Computed values

tetragonal Cl1 Fe2 P1 [P4mm, No. 99], ε_[110] = -2%, uniaxial by DFT (LDA) => net magnetization 1.05 μ_B/atom
trigonal Co2 Ir1 Ni1 [P3m1, No. 156], ε_[1$\bar{1}$00] = +0.5%, uniaxial by DFT-PBE => net magnetization 1.07 μ_B/atom
orthorhombic Al4 La1 Mn1 [Pmma, No. 51] by DFT-PBE => net magnetization 0.28 μ_B/atom
tetragonal Cr2 F1 H1 [P$\bar{4}$m2, No. 115] by DFT-PBE (remark: not the ground state) => net magnetization 1.39 μ_B/atom
V4Co3Ni5Sn4 [P-43m] by DFT (r2SCAN) => net magnetization 0.83 μ_B/atom
orthorhombic Co2 Fe2 Ni1 Pt1 [Amm2, No. 38], under biaxial strain of +2.4% in the (010) plane by revPBE => net magnetization 1.65 μ_B/atom
PdCrO2 [R-3m], +2.4% shear strain between [0001] and [1-100] by DFT-PBE (remark: not the ground state) => net magnetization 0.72 μ_B/atom
hexagonal Fe1 Hf9 Ru4 [P6$_{3}$/mmc, No. 194] by DFT-PBE => net magnetization 0.00 μ_B/atom